Calculated properties

When a vacancy–Si defect pair (VO–SiLa) in hexagonal La2O3 (+2 charge state, spin-1/2, at the O site with 6 La neighbors at an average distance of 2.73 Å, near-Cs symmetry) is calculated with PBEsol on HSE06 geometries, the integrated spin density summed over all La sites is 0.72 electrons, the integrated spin density summed over all O sites is 0.28 electrons and the integrated spin density summed over all Si sites is 0.00 electrons.